DFT results

compound & system & theory & remark & result \\
\hline
clean (110) facet of W & H2O adsorbed on a full inhibitor layer of benzenethiol (bound by PhSH → C6H5S* + ½ H2; 2.0 per nm²), 1.48 nm² cell & rev-vdW-DF2//r2SCAN+rVV10 & r2SCAN+rVV10 missed its lab check on layers' densities and losses & adsorption energy of the intact molecule, negative when bound -0.27 eV \\
amorphous SiO2 with 4.1 OH per nm² & reaction AlHMe2 → AlC2H6* + H* (AlHMe2 = hydridodimethylaluminium), 1.45 nm² cell & rev-vdW-DF2//r2SCAN+rVV10 & r2SCAN+rVV10 missed its lab check on barriers; one patch of a glass that a learned potential made; the slab has a lower form & transition-state energy relative to the adsorbed state 1.16 eV; E$_{TS}$ relative to the separated reactants -0.04 eV \\
a-HfO$_{2}$ (F coverage: 6.7 nm⁻²) & reaction [C4H9S]* + MoCl5 → Cl* + [C4H9S]MoCl4 at a full inhibitor layer of butanethiol (bound by BuSH + F* → C4H9S* + HF; 4.2 per nm²), 1.19 nm² cell & rev-vdW-DF2//r2SCAN+rVV10 & not checked against measurements; one patch of a glass that a learned potential made; the slab has a lower form & reaction energy with the products still adsorbed, referenced to the separated reactants -1.22 eV; ΔE$_{r}$ for non-interacting reactants going to non-interacting products -0.63 eV \\
pristine TiN(100) & reaction Ru(tmm)(CO)3 → Ru(tmm)(CO)2* + CO* (Ru(tmm)(CO)3 = tricarbonyl(trimethylenemethane)ruthenium) at a full inhibitor layer of 1,3-dimethylimidazol-2-ylidene (bound by IMe → C5H7N2* + ½ H2; 3.4 per nm²), less one molecule per cell,, 1.78 nm² cell, gas at 10 Pa & transition-state theory on optB88-vdW//r2SCAN+rVV10 & not checked against measurements; a higher saddle may lie on the way; an unconfirmed saddle; its electronic state is in doubt; with estimated vibrations & Arrhenius activation energy for reaction from the adsorbed state (250 °C) 1.36 eV; log k (base 10, k in s⁻¹) for the surface reaction from the adsorbed state at 250 °C -1.8; lg(k$_{rev}$/s⁻¹), T = 250 °C 3.0; log10 of the gross forward rate per site in s⁻¹ at 250 °C, not corrected for the reverse reaction -7.7 \\
clean (0001) facet of Ru & reaction [C5H8N]* + Hf(NMe2)4 → NMe2* + [C5H8N]Hf(NMe2)3* (Hf(NMe2)4 = tetrakis(dimethylamido)hafnium) at a full inhibitor layer of pentanenitrile (bound by BuCN → C5H8N* + ½ H2; 2.5 per nm²), 1.57 nm² cell, gas at 10 Pa & transition-state theory on optB88-vdW//r2SCAN+rVV10 & not checked against measurements; a structure isn't fully relaxed; from a constrained structure, not a true saddle; the final products' energy is unknown; with estimated vibrations & log10 of net reaction events per site per second at 150 °C, disregarding competing reactions -20.0; log10 of net reaction events per site per second at 250 °C, disregarding competing reactions -17.5; log10 of net reaction events per site per second at 350 °C, disregarding competing reactions -15.7 \\
clean (110) facet of Cu & reaction Ru(tmm)(CO)3 → Ru(tmm)(CO)2* + CO* (Ru(tmm)(CO)3 = tricarbonyl(trimethylenemethane)ruthenium), 1.08 nm² cell & r2SCAN+rVV10 & this method missed its lab check on barriers; a higher saddle may lie on the way; the adsorbed molecule has a nearly broken bond & transition-state energy relative to the adsorbed state 0.85 eV \\